PBEsol predicts that Ru2PdNiSiGe3 (space group P1) (P1 order with 50% unlike pairs) has a bulk modulus K of 179 GPa.

PET-OMat-S (machine-learned potential) predicts that hexagonal B4 Ca1 Nb1 (space group P6/mmm) has a bulk modulus K of 176 GPa.